When tetrakis(dimethylamido)hafnium adsorbed on a full inhibitor layer of acetic acid (bound by AcOH + OH* → C2H3O2* + H2O; 5.7 per nm²), less one molecule per cell, on wurtzite CoO(0001) with 5.7 bridging OH per nm² (a model of cobalt's native oxide) (1.40 nm² cell) is calculated with transition-state theory on optB88-vdW//r2SCAN+rVV10 (remark: not checked against measurements; this method nearly closes the oxide's gap; with estimated vibrations), the Arrhenius desorption activation energy of the intact molecule at 250 °C is 0.95 eV, the log10 k_des (k_des in s⁻¹) for desorption of the intact molecule at 150 °C is 7.8, the log10 k_des (k_des in s⁻¹) for desorption of the intact molecule at 250 °C is 10.0 and the log10 k_des (k_des in s⁻¹) for desorption of the intact molecule at 350 °C is 11.4.
When an O atom (bonded to 1 Ga and 3 Zn; 3.52 Å from the defect) at interstitial H (charge +1; as a hydroxyl; nearest metals Zn at 2.6 Å, Zn at 2.7 Å, Zn at 2.8 Å, Zn at 3.0 Å and Zn at 3.0 Å) in Ga-Zn-O in the amorphous phase (Ga:Zn at. ratio 1:5) is calculated with LAK on r2SCAN geometries (remark: such values missed their lab check; a learned potential made the glass; includes a lasting rearrangement of the glass), the ¹⁷O quadrupole coupling C_Q (eQV_zz/h) is 1.89 MHz.
We ran B2GP-PLYP-D3(BJ)//ωB97X-D3(BJ) on gaseous TaCl4(OAc) (name: (acetato)tetrachlorotantalum) (remark: not checked against measurements) and found that its vertical ionization energy is 11.07 eV, its IE_ad is 9.97 eV, its E(neutral) − E(anion) with both at the neutral equilibrium geometry is 1.95 eV, its EA_ad is 2.22 eV and its vertical detachment energy (VDE) of the anion is 2.50 eV.
When the reaction HfCl4 → HfCl3* + Cl* at a full inhibitor layer of butanethiol (bound by BuSH → C4H9S* + ½ H2; 6.1 per nm²), less one molecule per cell, on clean Co(0001) (supercell area of 1.47 nm²) is calculated with optB88-vdW//r2SCAN+rVV10 (remark: not checked against measurements), the ΔE_rxn (separated reactants → adsorbed products) is -0.29 eV.
When gaseous TiMe2 (name: dimethyltitanium) is calculated with binary-encounter-Bethe (BEB) theory on Hartree-Fock orbitals with an ωB97M-V threshold (remark: not checked against measurements; Hartree-Fock's electronic state may differ from DFT's), the 8 eV total electron ionisation (EI) cross-section is 0.150 Å², the 10 eV total electron ionisation (EI) cross-section is 0.489 Å², the 12 eV total electron ionisation (EI) cross-section is 1.17 Å², the 15 eV total electron ionisation (EI) cross-section is 2.50 Å², the 20 eV total electron ionisation (EI) cross-section is 5.04 Å² and the 30 eV total electron ionisation (EI) cross-section is 8.19 Å².
We ran scalar-relativistic r2SCAN on an isolated system of one neutral phosphorus atom and one neutral ruthenium atom (lowest-energy spin-unrestricted solution found) and found that its total spin squared ⟨S²⟩ at an interatomic distance of 0.2 Å is 0.78, its total spin squared ⟨S²⟩ at an interatomic distance of 0.25 Å is 0.79, its total spin squared ⟨S²⟩ at an interatomic distance of 0.3 Å is 0.81, its total spin squared ⟨S²⟩ at an interatomic distance of 0.35 Å is 3.76, its total spin squared ⟨S²⟩ at an interatomic distance of 0.4 Å is 3.75 and its total spin squared ⟨S²⟩ at an interatomic distance of 0.45 Å is 3.75.
When gaseous OsO3F2 (name: difluorotrioxoosmium) is calculated with B2GP-PLYP-D3(BJ)//ωB97X-D3(BJ) (remark: not checked against measurements; the double hybrid and the other functionals disagree; spin-contaminated), the IE_ad is 13.18 eV and the vertical detachment energy (VDE) of the anion is 3.12 eV.
We ran PBEsol on r2SCAN geometries on a Ge-on-Co substitution in cobalt disilicide (CoSi2) [Fm-3m] (remark: not checked against measurements) and found that its Ge impurity formation energy, referenced to bulk Ge and bulk Co is 2.39 eV.
When the etch step (*Ge)(*Si)(*SiH)SiF + HF(g) → (*Ge)(*Si)SiF2 + *SiH2 (HF breaking the Si-Si dimer bond; Ge in place of one of the site's Si neighbours) on dimer-reconstructed Si(100)-(2×1) surface with each dimer atom capped by one H (cell area 1.18 nm²) is calculated with ωB97M-V//r2SCAN+rVV10 (remark: not checked against measurements), the reactant adsorption energy before reaction (negative means binding) is -0.37 eV and the energy of the product relative to the separated reactants is -1.64 eV.
When extra H atom at an interstitial site near the amorphous ZrO2/amorphous SiO2 interface (distance to interface 1 = 4.6 Å, in a-ZrO2, CN(O) = 1 at q = +1, CN(Zr) = 3 at q = -1) is calculated with HSE (remark: one site in one model; the H stays a proton, with its electrons on the stack's own atoms; this method missed its lab check), the A_iso(91Zr) of the atom with the highest spin population, q = 0 is 49.1 MHz.
We ran HSE06 + one-dimensional multiphonon theory on an Ag-on-Ga substitution in monoclinic gallium sesquioxide (Ga site with O coordination number 6 and average bond distance 2.00 Å, supercell moment 1 μB for charge -1, 0 μB for charge -2) (remark: depends on where the coupling is taken; such values missed their lab check badly, and real capture can be far faster) and found that its σ_n (direct multiphonon, 300 K, q = -1) is 1.2e-17 cm², its σ_n (direct multiphonon, 150 K, q = -1) is 2.6e-18 cm², its σ_n (direct multiphonon, 450 K, q = -1) is 2.4e-17 cm², its C_n (300 K, direct multiphonon capture, defect charge q = -1 before capture) is 2.7e-10 cm³/s and its thermal activation energy of σ_n near 300 K, electron capture at q = -1 is 0.05 eV.
We ran r²SCAN on a Zn atom (bonded to 4 O; 3.24 Å from the defect) at interstitial H (charge -1; as H on metal; nearest metals In at 1.7 Å, Zn at 3.2 Å, Ga at 3.4 Å, Ga at 3.7 Å and Zn at 3.8 Å) in amorphous InGaZnO4 with a low mass density of 4.75 g cm⁻³ (remark: not checked against measurements; a learned potential made the glass; usually not the lowest form at this charge; without the cell's charged background, about 0.2 eV higher per unit of positive charge; with the core hole its sign may differ) and found that its ΔE_B(Zn 1s, initial state) with respect to the pristine-film Zn average is -0.10 eV and its initial-state ΔBE(Zn 1s) vs. the same atom without the defect is 0.08 eV.
We ran RPBE+D4 on Bi at the coincidence interface of Cu(111) with two sheets of graphene (one solute atom per 0.66 nm², matched at 12:13 surface cells, rotated by 16.1°, graphene strained by -1.5% and -1.5%) (remark: not checked against measurements; an idealized interface, with no sites tried inside the graphene) and found that its segregation energy at the most stable site, relative to a substitutional site in bulk Cu (negative = favorable segregation) is -2.19 eV.
We ran PBEsol + Boltzmann transport on D022-TiGa3 (remark: the same calculation in r2SCAN missed its lab check) and found that its phonon-limited electrical resistivity along a at 373 K is 14.4 micro-ohm cm, its electron-phonon resistivity at 373 K along [001] is 16.1 micro-ohm cm and its phonon-limited electrical resistivity at 373 K, averaged over directions is 14.9 micro-ohm cm.
When a ferroelectric o-phase (Pca21) Hf0.5Zr0.5O2 (001) layer between two grounded Ag (111) contacts (monodomain ordered-alloy ferroelectric 8 cation layers thick, fcc Ag constrained to its in-plane lattice, abrupt interfaces, polarization with respect to Fm-3m fluorite) is calculated with r2SCAN+rVV10 (remark: the same calculation in HSE06 missed its lab check), the n-type Schottky barrier with polarisation pointing away from the interface is 1.85 eV, the Φ_n (P pointing toward the interface) is 2.08 eV, the φ_Bp at the interface where P points from the electrode into the film is 2.76 eV and the φ_Bp at the interface where P points from the film into the electrode is 2.53 eV.
When adsorbed C2H2 on NiSi(111) (mixed Ni/Si termination, 13.0 Si/nm² preadsorbed) (A = 1.16 nm²) is calculated with RPBE//rev-vdW-DF2 (remark: the same calculation in rev-vdW-DF2 missed its lab check on clean surfaces), the E_ads (negative if bound) is -1.74 eV and the ΔE_ads relative to the clean surface (positive = weaker adsorption) is 0.50 eV.